Computed values

- tetragonal intermetallic RhCu<sub>2</sub>Zn<sub>5</sub> (I4/mmm): r2SCAN electrons per atom (filled shells, Rh 4d) 8.9, band centre from the Fermi level (filled shells, Rh 4d) -2.58 eV, electrons per atom (filled shells, Cu 3d) 9.8, band centre from the Fermi level (filled shells, Cu 3d) -3.48 eV, electrons per atom (filled shells, Zn 3d) 10, band centre from the Fermi level (filled shells, Zn 3d) -7.79 eV
- orthorhombic AlBa<sub>3</sub>S<sub>4</sub>Cl (Pnma): r2SCAN+rVV10 elastic constant (C44) 28.0 GPa, elastic constant (C55) 21.4 GPa, elastic constant (C66) 21.0 GPa
- monoclinic intermetallic Ba<sub>6</sub>RhAu (C2/m): r2SCAN+rVV10 (remark: metallic, and in good metals electrons carry most of the heat) bulk over shear modulus 1.64, longitudinal sound speed 2.18 km/s, transverse sound speed 1.26 km/s, mean sound speed 1.40 km/s, Debye temperature 113 K, minimum lattice thermal conductivity 0.19 W/(m K)
- monoclinic La<sub>4</sub>Ge<sub>5</sub>Si<sub>2</sub> (P2/m): r2SCAN volume 23.9 Å³/atom
- trigonal intermetallic Pt<sub>2</sub>ZnAl<sub>2</sub> (P-3m1): r2SCAN bulk modulus 160 GPa
- hexagonal lanthanum platinum phosphide (LaPtP) (P6<sub>3</sub>/mmc): r2SCAN mean Bader charge (La) 1.70 e, mean Bader charge (Pt) -0.95 e, mean Bader charge (P) -0.75 e
- CNAS (NbAl<sub>3</sub>Ca<sub>3</sub>Si<sub>2</sub>O<sub>14</sub>): r2SCAN electrons per atom (filled shells, O 2p) 5.2, band centre from the valence band top (filled shells, O 2p) -2.16 eV
- monoclinic intermetallic Sr<sub>2</sub>In<sub>3</sub>Sn<sub>2</sub> (C2/m): r2SCAN reflectance (450 nm) 61 %, reflectance (550 nm) 65 %, reflectance (633 nm) 64 %, reflectance (650 nm) 64 %